First-principles data

Formula & Symmetry & Functional & Remark & Formation energy referenced to the I$\bar{4}$2d phases of BeCN$_2$ and BeSiN$_2$ [meV per atom] \\
\hline
Be$_2$SiCN$_4$ & #24 & r²SCAN & doubtful: the cell and its end members may not have kept one structure & 197.9 \\